First-principles data

Formula	Space group	Case	Theory	Result
GaBP2	P-4m2	under biaxial strain of +3% in the (001) plane, other dimensions fixed	AM05	strain energy E_s 21.55 meV atom⁻¹; mean in-plane stress σ_∥ (positive = tensile) 7.048 GPa
TiAl	P2/m	-	LDA	density of states N(E) averaged over approximately E_F ± 0.2 eV 0.723 states/eV per atom